Calculations on ordered HfSiTe0.25S0.75 (space group I4mm) with GGA-PBEsol yield a volume of 18 Å³/atom.